PET-MAD-S 1.6 (machine-learned potential) gives Cs2PbCl2IBr (Fmm2) a mixing enthalpy with respect to I4/mmm Cs2PbCl2Br2 and I4/mmm Cs2PbCl2I2 of 1.714 meV atom⁻¹.